Calculated properties

| compound | space group | functional | hole effective mass m$_h$* harmonically averaged over directions [m₀] | experimental value |
|---|---|---|---|---|
| tetragonal CdTe | P4$_2$/mnm, tetragonal | r²SCAN | 0.306 | CdTe (F-43m): hole mass = 0.72 m_e |